First-principles data

Task: estimate the r2SCAN+rVV10 result for NaGaBiSb3 (space group Pnma).
Answer: net magnetic moment 0.00 μB per atom

Q: What does r2SCAN+rVV10 give for In4As3P (space group Pmm2)?
A: The net magnetic moment is 0.00 μB per atom.

Task: estimate the r2SCAN+rVV10 result for Zn2SiO4-III.
Answer: net magnetic moment 0.00 μB per atom

Q: What does r2SCAN+U give for Mo2In2O7 (space group I-4)?
A: The net magnetic moment is 0.00 μB per atom.

Task: estimate the r²SCAN result for P2O5 (space group Pnma).
Answer: net magnetic moment 0.00 μB per atom

Task: estimate the LDA result for SrAlSn (space group P3m1).
Answer: net magnetic moment 0.00 μB per atom

Q: What does r²SCAN give for InSr2 (space group Pnma)?
A: The net magnetic moment is 0.00 μB per atom.

Task: estimate the r²SCAN result for Mg6B2N (space group P-3m1).
Answer: net magnetic moment 0.00 μB per atom